Simulation summary

diffusion Monte Carlo on cohesion (with LDA's fixed nodes) predicts that SbO(PO₄) (C2/c) has a DMC atomization energy per atom of 4.89 eV per atom.
diffusion Monte Carlo on cohesion (with LDA's fixed nodes) predicts that BaYSi₄N₇ (P6₃mc) has a DMC atomization energy per atom of 6.01 eV per atom.
diffusion Monte Carlo on cohesion (with LDA's fixed nodes) predicts that AlSbO4 (Cmmm) has a DMC atomization energy per atom of 5.28 eV per atom.
diffusion Monte Carlo on cohesion (with LDA's fixed nodes) gives orthorhombic strontium hydride a DMC atomization energy per atom of 2.77 eV per atom. Experiment gives SrH2 (Pnma) a cohesive energy of 2.69 eV per atom.